{"compound": "C₂CoNiO₆", "space_group": "R3̄", "method": "GGA-PBE", "calculated Eg [eV]": 0.2}
{"compound": "cristobalite-type germanium dioxide", "space_group": "P4₁2₁2", "system": "-2.4% biaxial strain in the (001) plane, other dimensions held", "method": "r²SCAN", "calculated minimum direct energy gap [eV]": 3.744, "expt.": "unstrained GeO2 (rutile, P42/mnm): band gap = 4.68 eV"}
{"compound": "CMoSi", "space_group": "I4mm", "system": "+1% biaxial strain in the (001) plane", "method": "GGA-PBEsol", "mean density of states in a window of roughly ±0.2 eV centred on EF [states/eV per atom]": 0.409, "average Fermi velocity [10⁵ m/s]": 4.621, "mean in-plane stress (negative in compression) [GPa]": 3.402}
{"compound": "Ge₇Pb", "space_group": "P3m1", "system": "-2% uniaxial strain along [0001]", "method": "GGA-PBE", "mean density of states in a window of roughly ±0.2 eV centred on EF [states/eV per atom]": 0.124, "strain-induced change in total energy [meV atom⁻¹]": 3.657, "tension-positive uniaxial stress [GPa]": -2.046}
{"compound": "Ga₆SSe₅", "space_group": "Cm", "method": "PET-OMat-S+D3(BJ) (machine-learned potential)", "lowest optical phonon frequency at Γ (imaginary shown as negative) [1/cm]": 52.99}
{"compound": "Al₄TiW", "space_group": "Amm2", "method": "EAM (force field)", "mean atomic volume [Å^3/atom]": 17}
{"compound": "ordered PbS₀.₉Se₀.₁", "space_group": "C2/m", "system": "+3% uniaxial strain along [001]", "method": "r²SCAN", "unit cell dimension a [Å]": 30.24, "b lattice parameter [Å]": 4.169, "cell parameter along the c axis [Å]": 8.729, "ρ [g cm⁻³]": 7.439, "average nearest-neighbor distance [Å]": 2.973, "shortest S nearest-neighbour distance [Å]": 2.966}
{"compound": "TaSi", "space_group": "Cmmm", "method": "GGA-PBEsol", "lowest optical phonon frequency at Γ (imaginary shown as negative) [1/cm]": -92.80}
{"compound": "BiPb₁₁", "space_group": "Pmm2", "system": "+0.8% uniaxial strain along [001]", "method": "GGA-PBEsol", "remark": "doubtful", "mean density of states in a window of roughly ±0.4 eV centred on EF [states/eV per atom]": 0.466}
{"compound": "Ge₇Si₅", "space_group": "P3m1", "system": "-3% biaxial strain in the (10-10) plane", "method": "GGA-PBE", "strain-induced change in total energy [meV atom⁻¹]": 22.62, "mean in-plane stress (negative in compression) [GPa]": -5.596}
{"compound": "silica (SiO₂)", "space_group": "C2/m", "method": "GGA-PBEsol", "calculated Eg [eV]": 5.2, "expt.": "SiO2 (amorphous, fused silica): band gap = 9.0 eV (298 K)"}
{"compound": "titanium orthosilicate (TiSiO₄)", "space_group": "Pmn2₁", "method": "r²SCAN", "formation enthalpy [eV atom⁻¹]": -3.1}
{"compound": "Al₇As₆P", "space_group": "Imm2", "method": "PET-OMat-S (machine-learned potential)", "bulk modulus B0 [GPa]": 69}
{"compound": "A-type lutetium oxide", "system": "+0.75% biaxial strain in the (0001) plane", "method": "LAK", "strain-induced change in total energy [meV atom⁻¹]": 0.267, "mean in-plane stress (negative in compression) [GPa]": 1.791}
{"compound": "NbO₅Ta", "space_group": "Pm", "method": "GGA-PBE", "remark": "doubtful", "harmonic mean of the directional hole effective masses [m_0]": 2.244}
{"compound": "AuF₄Ga", "space_group": "Cmmm", "method": "PET-MAD-S 1.6+D3(BJ) (machine-learned potential)", "remark": "without LO-TO splitting", "highest optical phonon frequency at Γ [1/cm]": 573}